Calculated properties

CoFe7 (Fm-3m) was studied in r2SCAN+rVV10 (remark: doubtful: the average over energy may be far from the value at the Fermi level itself, and can even change the other way), where its DOS within ~0.2 eV of E_F equals 0.852 states/eV per atom.